Computed values

With HSE06, we obtain for a NiNbO₄(0 0 1) slab (P2/c) (9.9 Å thin film) a largest single-site spin moment (m_max) of 0.919 μB.